{"formula": "zinc-blende Si0.5Ge0.5", "case": "Sn–vacancy defect pair (Sn_Ge–Vac_Si), an ordered alloy, charge 0, spin 1, about C3v symmetry, nucleus: Si with 3 Ge at 2.39 to 2.44 Å and 1 Sn at 2.70 Å, 4.31 Å from the atom with the most spin, mean of 3 alike", "xc": "DFT-HSE06", "remark": "the ground state is unsure; probably depends on the cell's size", "local spin population from Voronoi analysis [electrons]": 0.066, "atomic s spin population ρs (PAW sphere) [electrons]": 0.006, "p-orbital spin population in the atom's PAW sphere [electrons]": 0.027}
{"formula": "zinc-blende GaAs", "case": "Ga–Zn defect pair (Ga_As–Zn_Ga), charge 0, spin 1/2, about Cs symmetry, nucleus: As with 4 Ga at 2.45 to 2.46 Å, 4.02 Å from the atom with the most spin, mean of 2 alike", "xc": "DD-PBE0 on HSE06 geometries", "remark": "probably depends on the cell's size", "local spin population from Voronoi analysis [electrons]": 0.059}
{"formula": "A-type La2O3", "case": "Si–vacancy defect pair (Si_La–Vac_La), charge -1, spin 1/2, about C1 symmetry, nucleus: Si with 4 O at 1.63 to 1.68 Å and 1 La at 3.25 Å, part of the defect, 3.85 Å from the atom with the most spin", "xc": "DD-PBE0 on HSE06 geometries", "remark": "this charge is never the stable one", "local spin population from Voronoi analysis [electrons]": 0.000}
{"formula": "monoclinic ZrO2", "sg": "P21/c", "case": "Sr on Zr's site next to Ta on Zr's site, charge -2, spin 1/2, about C1 symmetry, nucleus: Zr with 7 O at 2.06 to 2.27 Å, 3.42 Å from the atom with the most spin", "xc": "PBEsol on HSE06 geometries", "local spin population from Voronoi analysis [electrons]": 0.019}
{"formula": "baddeleyite-type HfO2", "case": "Ca–Cu defect pair (Ca_Hf–Cu_i), charge +2, spin 1/2, about C1 symmetry, nucleus: Hf with 7 O at 2.07 to 2.18 Å, 2.07 Å from the atom with the most spin", "xc": "r2SCAN on HSE06 geometries", "local spin population from Voronoi analysis [electrons]": -0.017}
{"formula": "zinc-blende GaP", "sg": "F-43m", "case": "O on P's site next to Te on P's site, charge +1, spin 1/2, about C1 symmetry, nucleus: Ga with 4 P at 2.36 Å, 3.87 Å from the atom with the most spin, the higher in isotropic coupling's size of 2 such", "xc": "DD-PBE0 on HSE06 geometries", "remark": "this charge is never the stable one", "local spin population from Voronoi analysis [electrons]": 0.021}
{"formula": "4H-SiC", "sg": "No. 186", "case": "Ti–N defect pair (Ti_Si–N_i), 4H polytype, charge 0, spin 1/2, on the quasi-cubic site of Si, about Cs symmetry, nucleus: Si with 4 C at 1.85 to 1.89 Å, 2.65 Å from the atom with the most spin, mean of 2 alike", "xc": "DD-PBE0 on HSE06 geometries", "local spin population from Voronoi analysis [electrons]": 0.062}
{"formula": "h-BN", "case": "C–H defect pair (C_B–H_i), at the measured lattice, charge +1, spin 1/2, about C3v symmetry, nucleus: C with 1 H at 1.20 Å and 3 N at 1.43 Å, part of the defect, 1.2 Å from the atom with the most spin", "xc": "r2SCAN on HSE06 geometries", "remark": "this charge is never the stable one", "local spin population from Voronoi analysis [electrons]": 0.041}
{"formula": "θ-Al2O3", "sg": "C2/m", "case": "F on O's site next to interstitial H, charge -1, spin 1/2, on the O site with 3 Al at a mean 1.83 Å, about C1 symmetry, nucleus: F with 3 Al at 1.88 to 2.02 Å and 1 H at 2.05 Å, part of the defect, 1.93 Å from the atom with the most spin", "xc": "DFT-HSE06", "remark": "this charge is never the stable one", "local spin population from Voronoi analysis [electrons]": 0.066, "atomic s spin population ρs (PAW sphere) [electrons]": 0.008, "p-orbital spin population in the atom's PAW sphere [electrons]": 0.018}
{"formula": "HfZrO4", "sg": "Pc", "case": "Ga on Hf's site next to W on Hf's site, polar orthorhombic phase, Hf and Zr in alternate (001) planes, charge 0, spin 1/2, about C1 symmetry, nucleus: W with 7 O at 1.89 to 2.28 Å, part of the defect and with the most spin", "xc": "DD-PBE0 on HSE06 geometries", "local spin population from Voronoi analysis [electrons]": 0.745}
{"formula": "InGaZnO4", "sg": "No. 10", "case": "Li–F defect pair (Li_Zn–F_i), Ga and Zn ordered in rows, charge -1, spin 1/2, about C1 symmetry, nucleus: In with 6 O at 2.14 to 2.23 Å, 5.04 Å from the atom with the most spin", "xc": "PBEsol on HSE06 geometries", "local spin population from Voronoi analysis [electrons]": 0.000}
{"formula": "wurtzite GaN", "sg": "P63mc", "case": "Fe on Ga's site next to P on N's site, charge -1, spin 2, about Cs symmetry, nucleus: Fe with 3 N at 1.99 to 2.07 Å and 1 P at 2.25 Å, part of the defect and with the most spin", "xc": "r2SCAN on HSE06 geometries", "local spin population from Voronoi analysis [electrons]": 3.417}
{"formula": "sinoite (Si2N2O)", "case": "Bi on the Si site, charge -2, spin 1/2, about C1 symmetry, nucleus: Si with 1 O at 1.63 Å and 3 N at 1.64 to 1.79 Å, 2.95 Å from the atom with the most spin", "xc": "DD-PBE0 on HSE06 geometries", "remark": "this charge is never the stable one", "local spin population from Voronoi analysis [electrons]": 0.007}
{"formula": "diamond-cubic Ge", "case": "vacancy–H defect pair (Vac_Ge–H_i), at the measured lattice, charge 0, spin 1/2, about Cs symmetry, nucleus: Ge with 4 Ge at 2.45 to 2.47 Å, 4.17 Å from the atom with the most spin, mean of 2 alike", "xc": "r2SCAN on HSE06 geometries", "remark": "probably depends on the cell's size; sensitive to the k-mesh", "local spin population from Voronoi analysis [electrons]": 0.038}
{"formula": "diamond (C)", "case": "Hf substitutional, charge -1, spin 1/2, about D2d symmetry, nucleus: C with 4 C at 1.49 to 1.57 Å, 2.6 Å from the atom with the most spin, mean of 8 alike", "xc": "r2SCAN on HSE06 geometries", "local spin population from Voronoi analysis [electrons]": 0.016}
{"formula": "rutile SnO2", "case": "Rh on the Sn site, charge +1, spin 1, about D2h symmetry, nucleus: O with 1 Rh at 1.95 Å and 2 Sn at 2.14 Å, 1.95 Å from the atom with the most spin, mean of 2 alike", "xc": "r2SCAN on HSE06 geometries", "local spin population from Voronoi analysis [electrons]": 0.153}
{"formula": "wurtzite AlN", "case": "Y–vacancy defect pair (Y_Al–Vac_N), charge +2, spin 1/2, about Cs symmetry, nucleus: Y with 4 N at 2.14 to 2.83 Å, part of the defect, 3.16 Å from the atom with the most spin", "xc": "PBEsol on HSE06 geometries", "local spin population from Voronoi analysis [electrons]": 0.198}
{"formula": "monoclinic Ga2O3", "case": "Fe–Li defect pair (Fe_Ga–Li_i), charge +1, spin 5/2, on the Ga site with 6 O at a mean 2.00 Å, about C1 symmetry, nucleus: Fe with 6 O at 1.94 to 2.15 Å, part of the defect and with the most spin", "xc": "DFT-HSE06", "local spin population from Voronoi analysis [electrons]": 4.317, "atomic s spin population ρs (PAW sphere) [electrons]": 0.013, "p-orbital spin population in the atom's PAW sphere [electrons]": 0.020, "d-projected spin magnetization within the atom's PAW sphere [electrons]": 4.245}
{"formula": "low quartz (SiO2)", "case": "Ga–Ge defect pair (Ga_Si–Ge_Si), charge 0, spin 1/2, about C1 symmetry, nucleus: Si with 4 O at 1.60 to 1.62 Å, 3.97 Å from the atom with the most spin", "xc": "PBEsol on HSE06 geometries", "remark": "HSE06, which gave the structure, may spread the hole too far", "local spin population from Voronoi analysis [electrons]": -0.001}
{"formula": "β-Si3N4", "case": "C–Si defect pair (C_N–Si_N), charge +1, spin 1/2, on the N site with 3 Si at a mean 1.73 Å and the N site with 3 Si at a mean 1.73 Å, about C1 symmetry, nucleus: Si with 3 N at 1.69 to 1.70 Å and 1 Si at 2.32 Å, 2.32 Å from the atom with the most spin", "xc": "r2SCAN on HSE06 geometries", "remark": "this charge is never the stable one", "local spin population from Voronoi analysis [electrons]": 0.167}
{"formula": "rutile GeO2", "case": "W on the Ge site, charge +1, spin 1/2, about D2h symmetry, nucleus: W with 6 O at 1.92 to 1.94 Å, part of the defect and with the most spin", "xc": "DFT-HSE06", "local spin population from Voronoi analysis [electrons]": 0.751, "atomic s spin population ρs (PAW sphere) [electrons]": 0.067, "p-orbital spin population in the atom's PAW sphere [electrons]": 0.002, "d-projected spin magnetization within the atom's PAW sphere [electrons]": 0.747, "f-projected spin magnetization within the atom's PAW sphere [electrons]": 0.001}
{"formula": "diamond cubic Si", "sg": "No. 227", "case": "Te–F defect pair (Te_Si–F_i), charge 0, spin 1/2, about C3v symmetry, nucleus: Si with 3 Si at 2.34 Å and 1 Te at 2.61 Å, with the most spin, mean of 3 alike", "xc": "DD-PBE0 on HSE06 geometries", "remark": "the cell is far too small for this state; sensitive to the k-mesh", "local spin population from Voronoi analysis [electrons]": 0.060}
{"formula": "rutile TiO2", "case": "Al–Mg defect pair (Al_Ti–Mg_Ti), charge 0, spin 1/2, about C1 symmetry, nucleus: Ti with 6 O at 1.80 to 2.11 Å, 3.93 Å from the atom with the most spin", "xc": "r2SCAN on HSE06 geometries", "remark": "a lower, rearranged state exists", "local spin population from Voronoi analysis [electrons]": -0.001}
{"formula": "cubic Y2O3", "sg": "Ia-3", "case": "F on O's site next to N on O's site, charge -1, spin 1/2, about C1 symmetry, nucleus: Y with 5 O at 2.22 to 2.35 Å and 1 F at 2.43 Å, 4.02 Å from the atom with the most spin", "xc": "r2SCAN on HSE06 geometries", "remark": "this charge is never the stable one", "local spin population from Voronoi analysis [electrons]": 0.130}